GaSb/Zn0.8125Cd0.1875Te heterojunction, (110) orientation, at the in-plane lattice constant of InAs
functional: HSE06 + SOC
valence band lineup (GaSb measured from Zn0.8125Cd0.1875Te): 0.725 eV
calculated energy gap of GaSb: 0.619 eV
calculated energy gap of Zn0.8125Cd0.1875Te: 1.803 eV

BaZr0.25Hf0.75O3/PbZrO3 on PbZrO3(001)
functional: a dielectric-dependent hybrid + SOC
valence band lineup (BaZr0.25Hf0.75O3 measured from PbZrO3): -1.019 eV
calculated energy gap of BaZr0.25Hf0.75O3: 5.565 eV
calculated energy gap of PbZrO3: 3.495 eV

BaHf0.25Sn0.75O3/La0.5Bi0.5YO3 heterojunction, (001) orientation, at the in-plane lattice constant of BaHf0.25Sn0.75O3
functional: a dielectric-dependent hybrid + SOC
valence band lineup (BaHf0.25Sn0.75O3 measured from La0.5Bi0.5YO3): -1.623 eV
calculated energy gap of BaHf0.25Sn0.75O3: 4.521 eV
calculated energy gap of La0.5Bi0.5YO3: 4.038 eV

CaTiO3/La0.5Y0.5AlO3 heterojunction, (001) orientation, at the in-plane lattice constant of CaTiO3
functional: a dielectric-dependent hybrid + SOC
valence band lineup (CaTiO3 measured from La0.5Y0.5AlO3): 0.263 eV
calculated energy gap of CaTiO3: 3.919 eV
calculated energy gap of La0.5Y0.5AlO3: 6.579 eV

In0.125Al0.125Ga0.75As0.375P0.625/Ge on GaAs(110)
functional: HSE06 + SOC
valence band lineup (In0.125Al0.125Ga0.75As0.375P0.625 measured from Ge): -0.866 eV
calculated energy gap of In0.125Al0.125Ga0.75As0.375P0.625: 1.810 eV
calculated energy gap of Ge: 0.711 eV

β-Al1.5In0.5O3/β-Ga2O3 heterojunction, (001) orientation, at the in-plane lattice constant of β-Al0.75Ga1.25O3
functional: a dielectric-dependent hybrid + SOC
remark: this method failed a lab check: barrier for holes
valence band lineup (β-Al1.5In0.5O3 measured from β-Ga2O3): -0.162 eV

β-Al0.75Ga1.25O3/β-Al1.5Ga0.5O3 heterojunction, (001) orientation, at the in-plane lattice constant of β-Al1.5Ga0.5O3
functional: a dielectric-dependent hybrid + SOC
remark: this method failed a lab check: barrier for holes
valence band lineup (β-Al0.75Ga1.25O3 measured from β-Al1.5Ga0.5O3): 0.189 eV

SrSnO3/Ba0.5Sr0.5ZrO3 heterojunction, (001) orientation, at the in-plane lattice constant of Ba0.5Sr0.5ZrO3
functional: a dielectric-dependent hybrid + SOC
valence band lineup (SrSnO3 measured from Ba0.5Sr0.5ZrO3): -0.134 eV
calculated energy gap of SrSnO3: 3.814 eV
calculated energy gap of Ba0.5Sr0.5ZrO3: 5.496 eV

ZnS0.4375Se0.5625/GaP0.9375Sb0.0625 heterojunction, (110) orientation, at the in-plane lattice constant of GaP0.9375Sb0.0625
functional: HSE06 + SOC
valence band lineup (ZnS0.4375Se0.5625 measured from GaP0.9375Sb0.0625): -0.837 eV
calculated energy gap of ZnS0.4375Se0.5625: 2.705 eV
calculated energy gap of GaP0.9375Sb0.0625: 1.971 eV

In0.5Al0.0625Ga0.4375P/In0.5Al0.4375Ga0.0625P on GaAs(110)
functional: HSE06 + SOC
valence band lineup (In0.5Al0.0625Ga0.4375P measured from In0.5Al0.4375Ga0.0625P): 0.187 eV
calculated energy gap of In0.5Al0.0625Ga0.4375P: 2.014 eV

Si0.09375Ge0.90625/Al0.625Ga0.375As heterojunction, (110) orientation, at the in-plane lattice constant of Ge
functional: HSE06 + SOC
valence band lineup (Si0.09375Ge0.90625 measured from Al0.625Ga0.375As): 0.951 eV
calculated energy gap of Si0.09375Ge0.90625: 0.749 eV
calculated energy gap of Al0.625Ga0.375As: 1.950 eV

AgNbO3/K0.5Ag0.5Nb0.5Sb0.5O3 on SrTiO3(001)
functional: a dielectric-dependent hybrid + SOC
valence band lineup (AgNbO3 measured from K0.5Ag0.5Nb0.5Sb0.5O3): 0.797 eV
calculated energy gap of AgNbO3: 2.178 eV
calculated energy gap of K0.5Ag0.5Nb0.5Sb0.5O3: 4.047 eV

β-Al0.5Ga1.5O3/β-Al1.5Ga0.5O3 heterojunction, (001) orientation, at the in-plane lattice constant of β-Al0.5Ga1.5O3
functional: a dielectric-dependent hybrid + SOC
remark: this method failed a lab check: barrier for holes
valence band lineup (β-Al0.5Ga1.5O3 measured from β-Al1.5Ga0.5O3): 0.270 eV

YScO3/Ba0.5Sr0.5GeO3 heterojunction, (001) orientation, at the in-plane lattice constant of SrTiO3
functional: a dielectric-dependent hybrid + SOC
valence band lineup (YScO3 measured from Ba0.5Sr0.5GeO3): -0.227 eV
calculated energy gap of YScO3: 6.835 eV
calculated energy gap of Ba0.5Sr0.5GeO3: 1.416 eV

β-Al0.75Ga1.25O3/β-Al1.25In0.25Ga0.5O3 heterojunction, (−201) orientation, at the in-plane lattice constant of β-Ga2O3
functional: a dielectric-dependent hybrid + SOC
remark: this method failed a lab check: barrier for holes
valence band lineup (β-Al0.75Ga1.25O3 measured from β-Al1.25In0.25Ga0.5O3): 0.022 eV

Al0.8125Ga0.1875N/Al0.5Ga0.5N heterojunction, (0001) orientation, at the in-plane lattice constant of GaN
functional: HSE06 + SOC
remark: this method failed a lab check: barrier for holes
valence band lineup (Al0.8125Ga0.1875N measured from Al0.5Ga0.5N): -0.134 eV